{"formula": "a Si vacancy near the interface of pseudomorphic Si0.5Ge0.5 on Si(001)", "case": "3.4 Å into the Si from interface 1, at a site bonded to 4 Si", "xc": "HSE06", "remark": "one site in one model; the defect moves or rebonds away from this site; this method missed its lab check", "transition level above valence band of Si0.5Ge0.5 (0/-1) [eV]": 0.23, "transition level below conduction band of Si0.5Ge0.5 (0/-1) [eV]": 0.51, "transition level above valence band of Si (0/-1) [eV]": 0.74, "transition level below conduction band of Si (0/-1) [eV]": 0.39, "transition level above valence band of Si0.5Ge0.5 (-1/-2) [eV]": 0.34, "transition level below conduction band of Si0.5Ge0.5 (-1/-2) [eV]": 0.40}